Formula, Case, Functional, Remark, Quadrupole coupling C_Q of ¹⁷O [MHz]
amorphous InGaZnO4 (cooled at 3 K/ps), "O atom (bonded to 1 In, 1 Ga and 1 Zn at 1.83 to 2.10 Å), defect-free, quenched sample 8", LAK on r²SCAN geometries, such values missed their lab check; a learned potential made the glass, 5.04